DFT results

W(110) slab with a p(2×1) array of O adatoms in threefold-coordinated hollows (½ monolayer), surface W atom (bonded to 2 O and 10 W, and to O of the adsorbate; 1.1 Å below the adsorbate-free surface's top heavy atom; one of 2 alike) beside reacted MoO2Cl2 (split into ClMoO2 (on W) and Cl (on W)), adsorbed at an areal density of 0.88/nm² by RPBE ΔSCF on r2SCAN+rVV10 geometries (remark: its lab check passed, but had no case like this; other products may be lower) => W 4f7/2 binding energy (referenced to the Fermi level, calibrated to one measured line) 31.91 eV, W 4f7/2 CLS relative to the substrate component 0.52 eV